gaseous Pd(NH2)(hfac), name: amido(hexafluoroacetylacetonato)palladium by ωB97X-D3(BJ) -> energy of zero-point vibrations 2.565 eV
gaseous Sn(OH)(iPr-amd), name: (N,N'-diisopropylacetamidinato)(hydroxo)tin by ωB97X-D3(BJ) -> energy of zero-point vibrations 7.033 eV
gaseous AsCl2(NiPr2), name: dichloro(diisopropylamino)arsine by ωB97X-D3(BJ) -> energy of zero-point vibrations 5.433 eV
gaseous SbCl3(py)⁺, doublet, cation of: trichloro(pyridine)antimony by ωB97X-D3(BJ) -> energy of zero-point vibrations 2.611 eV
gaseous CoCp(PF3), name: (cyclopentadienyl)(trifluorophosphine)cobalt by ωB97X-D3(BJ) -> energy of zero-point vibrations 2.594 eV